formula & system & functional & remark & equilibrium trap charge state with E$_{F}$ at E$_{v}$ of a-In$_{2}$O$_{3}$ [e] & equilibrium charge state at E$_{F}$ = E$_{C}$ in a-In$_{2}$O$_{3}$ [e] \\
\hline
O vacancy plus added NH near the interface between amorphous HfO$_{2}$ and the amorphous In$_{2}$O$_{3}$ beneath it & at a depth of 2.4 Å in amorphous In$_{2}$O$_{3}$ from interface 1 & r²SCAN & one site in one model; shallow levels aren't counted; the passivant doesn't stay bonded at the defect; includes a wider rearrangement of the stack; its depth differs with its charge & 4 & 0.00 \\